A nearest-neighbor V_O–Nb_Hf pair in monoclinic hafnia (charge -3, spin 1, on the O site with 3 Hf at a mean 2.08 Å, about C1 symmetry, nucleus: O with 3 Hf at 2.07 to 2.15 Å, 2.83 Å from the atom with the most spin) was studied in r2SCAN on HSE06 geometries (remark: the ground state is unsure; in a test radical the isotropic part was over 25% off the all-electron value), where its isotropic ¹⁷O hyperfine coupling a equals -8.05 MHz and its axial ¹⁷O hyperfine coupling b (A∥ = a + 2b) equals -1.26 MHz.

Within DD-PBE0 on HSE06 geometries, Al on Si's site next to Y on Hf's site in HfSiO4 in I41/amd (charge -1, spin 1/2, about Cs symmetry, nucleus: O with 1 Al at 1.79 Å, 1 Hf at 2.26 Å and 1 Y at 2.28 Å, with the most spin) is found to have an isotropic ¹⁷O hyperfine coupling a of -45.0 MHz, an axial ¹⁷O hyperfine coupling b (A∥ = a + 2b) of -129 MHz, a quadrupole coupling eQVzz/h of ¹⁷O of -15.5 MHz and a net spin on the atom (in its Voronoi cell) of 0.875 electrons.

A nearest-neighbor Ca_Ga–Be_Ga pair in beta-gallium(III) oxide in C2/m (charge -1, spin 1/2, on the Ga site with 4 O at a mean 1.84 Å and the Ga site with 6 O at a mean 2.00 Å, about C1 symmetry, nucleus: O with 1 Be at 1.73 Å, 1 Ga at 2.06 Å and 1 Ca at 2.33 Å, with the most spin) was studied in HSE06, where its isotropic ¹⁷O hyperfine coupling a equals -47.7 MHz, its axial ¹⁷O hyperfine coupling b (A∥ = a + 2b) equals -126 MHz, its quadrupole coupling eQVzz/h of ¹⁷O equals -14.4 MHz, its field-gradient asymmetry η equals 0.51, its net spin on the atom (in its Voronoi cell) equals 0.856 electrons and its net s spin on the atom (in its PAW sphere) equals 0.012 electrons.

Within DD-PBE0 on HSE06 geometries, Si on Hf's site next to a vacancy of O in HfZrO4 in Pc (polar orthorhombic phase, Hf and Zr in alternate (001) planes, charge -1, spin 1/2, on the O site with 2 Hf and 1 Zr at a mean 2.11 Å, about C1 symmetry, nucleus: O with 2 Zr at 2.07 to 2.12 Å and 1 Hf at 2.13 Å, 2.77 Å from the atom with the most spin) is found to have an isotropic ¹⁷O hyperfine coupling a of -26.9 MHz, an axial ¹⁷O hyperfine coupling b (A∥ = a + 2b) of -2.96 MHz and a net spin on the atom (in its Voronoi cell) of 0.031 electrons.

Within DD-PBE0 on HSE06 geometries, a nearest-neighbor V_O–Sr_Zr pair in monoclinic zirconium dioxide in P21/c (charge +1, spin 1/2, on the O site with 3 Zr at a mean 2.09 Å, about C1 symmetry, nucleus: O with 3 Zr at 2.10 to 2.19 Å, 1 O at 2.24 Å and 1 Sr at 2.40 Å, 2.24 Å from the atom with the most spin) (remark: this charge is never the stable one) is found to have an isotropic ¹⁷O hyperfine coupling a of -31.1 MHz, an axial ¹⁷O hyperfine coupling b (A∥ = a + 2b) of -35.0 MHz, a quadrupole coupling eQVzz/h of ¹⁷O of -2.71 MHz and a net spin on the atom (in its Voronoi cell) of 0.207 electrons.

A nearest-neighbor Mg_In–Ga_In pair in cubic indium(III) oxide (charge 0, spin 1/2, on the In site with 6 O at a mean 2.18 Å and the In site with 6 O at a mean 2.19 Å, about C1 symmetry, nucleus: O with 1 Mg at 2.09 Å and 3 In at 2.18 to 2.29 Å, 2.58 Å from the atom with the most spin) was studied in r2SCAN on HSE06 geometries (remark: a lower, rearranged state exists; in a test radical the isotropic part was over 25% off the all-electron value), where its isotropic ¹⁷O hyperfine coupling a equals -35.4 MHz and its axial ¹⁷O hyperfine coupling b (A∥ = a + 2b) equals -30.8 MHz.

Within r2SCAN on HSE06 geometries, a nearest-neighbor Mg_Al–F_O pair in sapphire (aluminum oxide) (charge -1, spin 1/2, about C1 symmetry, nucleus: O with 4 Al at 1.82 to 2.04 Å, 2.04 Å from the atom with the most spin) (remark: this charge is never the stable one; in a test radical the isotropic part was over 25% off the all-electron value) is found to have an isotropic ¹⁷O hyperfine coupling a of -167 MHz and an axial ¹⁷O hyperfine coupling b (A∥ = a + 2b) of -9.92 MHz.

A nearest-neighbor Ti_Mg–Na_Mg pair in B1 magnesium oxide (charge -1, spin 1, about C2v symmetry, nucleus: O with 6 Mg at 2.08 to 2.13 Å, 4.72 Å from the atom with the most spin, mean of 4 alike) was studied in r2SCAN on HSE06 geometries (remark: in a test radical the isotropic part was over 25% off the all-electron value), where its isotropic ¹⁷O hyperfine coupling a equals -0.39 MHz and its axial ¹⁷O hyperfine coupling b (A∥ = a + 2b) equals -0.13 MHz.

The Fe_Ge defect in rutile germania (charge +1, spin 3/2, about D2h symmetry, nucleus: O with 3 Ge at 1.87 to 1.94 Å, 4.3 Å from the atom with the most spin, mean of 2 alike) was studied in HSE06, where its isotropic ¹⁷O hyperfine coupling a equals -0.14 MHz, its axial ¹⁷O hyperfine coupling b (A∥ = a + 2b) equals 0.80 MHz, its quadrupole coupling eQVzz/h of ¹⁷O equals 8.42 MHz, its field-gradient asymmetry η equals 0.15, its net spin on the atom (in its Voronoi cell) equals -0.014 electrons and its net p spin on the atom (in its PAW sphere) equals -0.013 electrons.

Al on Ti's site next to a vacancy of O in tetragonal SrTiO3 in I4/mcm (charge +2, spin 1/2, on the O site with 4 Sr and 2 Ti at a mean 2.49 Å, about C1 symmetry, nucleus: O with 1 Al at 1.85 Å, 1 Ti at 2.28 Å and 4 Sr at 2.70 to 2.93 Å, with the most spin, mean of 2 alike) was studied in DD-PBE0 on HSE06 geometries (remark: some of the distortion may be the host's own), where its isotropic ¹⁷O hyperfine coupling a equals -42.5 MHz, its axial ¹⁷O hyperfine coupling b (A∥ = a + 2b) equals -73.1 MHz, its quadrupole coupling eQVzz/h of ¹⁷O equals -7.25 MHz and its net spin on the atom (in its Voronoi cell) equals 0.463 electrons.

Within HSE06, a nearest-neighbor Sn_Si–S_O pair in alpha-quartz silica (charge +1, spin 1/2, about C1 symmetry, nucleus: O with 2 Si at 1.62 Å, 3.3 Å from the atom with the most spin) is found to have an isotropic ¹⁷O hyperfine coupling a of -6.07 MHz, an axial ¹⁷O hyperfine coupling b (A∥ = a + 2b) of -2.09 MHz, a quadrupole coupling eQVzz/h of ¹⁷O of -5.20 MHz, a field-gradient asymmetry η of 0.39, a net spin on the atom (in its Voronoi cell) of 0.015 electrons and a net s spin on the atom (in its PAW sphere) of 0.001 electrons.

Within PBEsol on HSE06 geometries, a nearest-neighbor Hf_Y–Al_Y pair in cubic yttria in Ia-3 (charge 0, spin 1/2, on the Y site with 6 O at a mean 2.28 Å and the Y site with 6 O at a mean 2.28 Å, about C1 symmetry, nucleus: O with 4 Y at 2.23 to 2.31 Å, 4.09 Å from the atom with the most spin) is found to have an isotropic ¹⁷O hyperfine coupling a of -19.2 MHz, an axial ¹⁷O hyperfine coupling b (A∥ = a + 2b) of -3.55 MHz and a net spin on the atom (in its Voronoi cell) of 0.069 electrons.

Within PBEsol on HSE06 geometries, Al on La's site next to a vacancy of O in hexagonal La2O3 in P-3m1 (charge -2, spin 1, on the O site with 4 La at a mean 2.39 Å, about C1 symmetry, nucleus: O with 4 La at 2.32 to 2.43 Å, 4.65 Å from the atom with the most spin, mean of 2 alike) (remark: the ground state is unsure; probably depends on the cell's size) is found to have an isotropic ¹⁷O hyperfine coupling a of -0.17 MHz, an axial ¹⁷O hyperfine coupling b (A∥ = a + 2b) of -1.55 MHz, a quadrupole coupling eQVzz/h of ¹⁷O of 0.93 MHz and a net spin on the atom (in its Voronoi cell) of 0.071 electrons.

Na on Zn's site next to S on O's site in wurtzite ZnO in P63mc (charge 0, spin 1/2, about C3v symmetry, nucleus: O with 4 Zn at 1.96 to 1.98 Å, 3.21 Å from the atom with the most spin, mean of 3 alike) was studied in HSE06 (remark: this charge is never the stable one), where its isotropic ¹⁷O hyperfine coupling a equals -8.62 MHz, its axial ¹⁷O hyperfine coupling b (A∥ = a + 2b) equals -8.57 MHz, its net spin on the atom (in its Voronoi cell) equals 0.049 electrons, its net s spin on the atom (in its PAW sphere) equals 0.001 electrons and its net p spin on the atom (in its PAW sphere) equals 0.045 electrons.

A nearest-neighbor V_Si–V_O pair in zircon-type ZrSiO4 (charge -1, spin 1/2, about C1 symmetry, nucleus: O with 2 Zr at 1.92 to 2.00 Å, 2.6 Å from the atom with the most spin) was studied in PBEsol on HSE06 geometries (remark: this charge is never the stable one), where its isotropic ¹⁷O hyperfine coupling a equals -12.6 MHz, its axial ¹⁷O hyperfine coupling b (A∥ = a + 2b) equals -8.18 MHz, its quadrupole coupling eQVzz/h of ¹⁷O equals 1.45 MHz and its net spin on the atom (in its Voronoi cell) equals 0.050 electrons.